WCa$_{2}$SrN$_{4}$ [Pbca], 600 K by DFT-r2SCAN -> 50% thermal conductivity accumulation frequency 40 cm-1, 90% thermal conductivity accumulation frequency 105 cm-1
GdLi$_{3}$P$_{2}$ [P$\bar{3}$m1] by DFT-r2SCAN -> Li c-axis RMS displacement at 298 K 0.130 angstrom, rms vibrational amplitude of lithium in a direction perpendicular to c at 298 K 0.122 angstrom, Gd c-axis RMS displacement at 298 K 0.075 angstrom, rms vibrational amplitude of gadolinium in a direction perpendicular to c at 298 K 0.077 angstrom, P c-axis RMS displacement at 298 K 0.083 angstrom, rms vibrational amplitude of phosphorus in a direction perpendicular to c at 298 K 0.079 angstrom